First-principles data

According to ωB97M-V//r2SCAN+rVV10, the etch step (*O)2SiF2 + HF(g) + HF(g) → (*O)SiF3 + *OH + HF(g) (HF breaking the Si-O back bond, with a second HF as the proton's relay) on a-SiO$_{2}$, surface OH number density = 4.1 per nm² (site with one Si atom initially bonded to two F (1.58, 1.58 Å) and two O (1.59, 1.61 Å), 1.45 nm² surface cell) (remark: not checked against measurements; a better way to the gas may need less; one patch of a glass that a learned potential made; one site of one small amorphous model; the reference surface relaxed to a lower form; the surface is metastable, as it has a lower form) has a product desorption energy of 0.66 eV.